{"formula": "amorphous mixed oxide of indium, gallium and zinc in the atomic proportions 3:1:2", "case": "In atom (bonded to 6 O; 3.67 Å from the defect) at interstitial H (charge -1; as H on metal; nearest metals In at 1.8 Å, Ga at 2.2 Å, Zn at 2.3 Å, In at 3.1 Å and In at 3.3 Å)", "xc": "HSE06 on r2SCAN geometries", "remark": "such values missed their lab check, which had only other elements; a learned potential made the glass; usually not the lowest form at this charge; the sign means little, as η is near 1", "¹¹⁵In quadrupole coupling C_Q (eQV_zz/h) [MHz]": 203}
{"formula": "amorphous InGaZnO4 (cooled at 3 K/ps)", "case": "Ga atom (bonded to 4 O; 2.76 Å from the defect) at an O vacancy holding two H (charge 0; as two H on metals; the missing O was bonded to 1 In, 1 Ga and 1 Zn; nearest metals Zn at 2.1 Å, In at 2.1 Å, Zn at 2.7 Å, Ga at 3.0 Å and Ga at 3.1 Å)", "xc": "r2SCAN", "remark": "such values missed their lab check; a learned potential made the glass", "⁷¹Ga QCC (C_Q) [MHz]": 28.3, "electric field gradient asymmetry parameter": 0.52}
{"formula": "aqueous equilibrium [SiO(OH)3]⁻ + C6H5NO2 ⇌ [Si(C6H4NO2)(OH)4]⁻", "case": "ligand, in any protonation state: picolinate", "xc": "r2SCAN-D4/SMD//B3LYP-D4 with no outer waters", "remark": "not checked against measurements, and ωB97M-V/SMD's mean absolute error on binding constants is 8.1 log units", "common logarithm of the reaction equilibrium constant at 25 °C": -2.4}
{"formula": "reaction W(N(CH3)2)2* → W(CH3NCH2)(N(CH3)2)* + H* on W(110)", "xc": "RPBE//rev-vdW-DF2", "E_a from the adsorbed reactant [eV]": 1.08}
{"formula": "tungsten oxide WO3", "sg": "P2_1/c, no. 14", "case": "Cl interstitial, under the most favourable growth conditions for the dopant, Δμ_Cl = -1.2 eV relative to the elemental phase", "xc": "r2SCAN with HSE06 band edges", "remark": "a lower state may be missing; not checked against measurements", "defect formation energy of the +3 charge state for E_F at the valence band edge [eV]": -1.44, "defect formation energy of the +2 charge state for E_F at the valence band edge [eV]": 0.32, "defect formation energy of the +1 charge state for E_F at the valence band edge [eV]": 1.47, "defect formation energy of the 0 charge state for E_F at the valence band edge [eV]": 4.39, "defect formation energy of the -1 charge state for E_F at the valence band edge [eV]": 6.46, "formation energy for E_F in the middle of the band gap [eV]": 3.03}
{"formula": "cubic Y2O3", "case": "substitutional N impurity at the O site, ground-state configuration in each charge state", "xc": "DD-r2SCAN", "remark": "not checked against measurements", "trap level E_t − E_v (+2/0) [eV]": 2.34, "shift per unit pressure of the (+2/0) defect level measured from the valence band edge, E_T − E_V [meV/GPa]": -7, "d(E_C − E_T)/dp, +2/0 level [meV/GPa]": 36}
{"formula": "gas-phase reaction Mo(CO)5(PH3) → Mo(CO)5 + PH3", "xc": "a collision-limit estimate on ωB97M(2)//PBE0-D3(BJ)", "remark": "not checked against measurements", "maximum possible log10 k∞ at 200 °C, k∞ in s⁻¹": 0.1, "maximum possible log10 k∞ at 300 °C, k∞ in s⁻¹": 2.9, "maximum possible log10 k∞ at 400 °C, k∞ in s⁻¹": 5.0}
{"formula": "beta-Si3N4", "sg": "P6_3/m, no. 176", "case": "substitutional Cr impurity at the Si site, charge 0, spin 1, about Cs symmetry, nucleus: Si with 4 N at 1.71 to 1.74 Å, 2.94 Å from the atom with the most spin, mean of 4 alike", "xc": "DD-PBE0 on HSE06 geometries", "integrated spin magnetization in the atom's Voronoi volume [electrons]": 0.007}